Calculated properties

the reactant complex of the gas-phase oxidative addition NbHCp2 + SiH2Cl2 → NbH2(SiHCl2)Cp2 (triplet) was studied in ωB97X-D3(BJ), where its Si-H distance (bond that the reaction breaks) equals 1.47 Å, its Si-H Mayer bond order (bond that the reaction breaks) equals 0.91, its Nb-Si distance (bond that the reaction forms) equals 3.80 Å, its Nb-Si Mayer bond order (bond that the reaction forms) equals 0.09, its Nb-H distance (bond that the reaction forms) equals 3.08 Å and its Nb-H Mayer bond order (bond that the reaction forms) equals 0.03.